DFT results

Q: What does PBEsol on rescaled r2SCAN geometries give for a self-supporting film (orientation (111), thickness 1.12 nm) of CoSi2 (Fm-3m, No. 225) (11 atomic layers, both faces Si-terminated and cut 1.53 Å above the next Si layer) (remark: not checked against measurements)?
A: The excess energy over the bulk crystal (0 K, surplus atoms referred to diamond Si) is 0.270 eV/atom and the excess energy per nominal surface area (0 K, surplus atoms referred to diamond Si) is 1.95 J/m².

Q: What does RPBE on rescaled PBEsol geometries give for a self-supporting film (orientation (110), thickness 0.73 nm) of Co (Fm-3m, No. 225) (6 atomic layers) (remark: not checked against measurements)?
A: The excess energy over the bulk crystal (0 K) is 0.401 eV/atom and the excess energy per nominal surface area (0 K) is 2.16 J/m².